a-HfO2-coated MoS2 monolayer, O atom (bonded to 1 H at 0.97 Å and 2 Hf at 2.10 to 2.19 Å; bonded to the added H; 1.0 Å into the amorphous HfO2 from the interface) at Cl on S's site with added H (charge +2; 0.6 Å into the monolayer MoS2 from the interface) in a stack / HSE06 on HSE06+D3(BJ) geometries (remark: one small model of the interface) / ground-state intrinsic atomic orbital charge q_IAO of O -0.78 e
bare W(110), Al atom (bonded to 3 C, and to 3 W of the surface) of intact adsorbed AlEt3, coverage 0.88 per nm² / RPBE ΔSCF on r2SCAN+rVV10 geometries (remark: its lab check passed, but had no case like this; its calibration, in a metal, may not carry over; at best metastable, as a reacted form is lower) / Al 2p3/2 binding energy (referenced to the Fermi level, calibrated to one measured line) 72.42 eV
hexagonal boron nitride, Al(B)-Si(B) pair, at the measured lattice, charge 0, spin 1/2, about C1 symmetry, nucleus: N with 3 B at 1.44 to 1.45 Å, 3.76 Å from the atom with the most spin / hybrid DFT (HSE06) / isotropic ¹⁴N hfcc 2.65 MHz / nitrogen-14 anisotropic hyperfine parameter (A∥ − a)/2 0.52 MHz / quadrupolar coupling constant CQ for nitrogen-14 -0.09 MHz / Voronoi spin population of the atom 0.014 electrons / PAW-sphere s spin population of the atom 0.001 electrons / atomic p spin population ρp (PAW sphere) 0.005 electrons
gas-phase oxidative addition TaHCp2 + NH3 → TaH2(NH2)Cp2 / r2SCAN-D4//ωB97X-D3(BJ) (remark: the same calculation in ωB97M-V missed its lab check on transition metals' reaction enthalpies; strong spin-orbit coupling is left out) / ΔH of reaction at 298 K -89.5 kJ mol⁻¹